Computed values

## zinc-blende InSb in F-43m, W substituting for In, 1 in 16
optB88-vdW results
remark: doubtful: the moment doesn't fit the electron count, so bands are partly filled on this k-mesh
calculated gap between the highest occupied and lowest unoccupied levels: 0.000 eV

## Sn2PtS6 in C2/m, #12, 2D slab, 2-layer-thick film
r2SCAN+D3(BJ) results
EA: 4.87 eV